Simulation summary

[PBE] NaCuNb2O6 in No. 146 (remark: doubtful): average electron effective mass = 1.44 m0
[optB88-vdW] antifluorite Na2O, under +3% shear between [001] and [110]: average electron effective mass = 0.33 m0
[PBE] ScGa2AlO6 in P-6m2: average electron effective mass = 0.28 m0
[PBEsol] LiAgF4 in No. 14, +3% axial strain in the [100] direction (remark: doubtful): average electron effective mass = 3.46 m0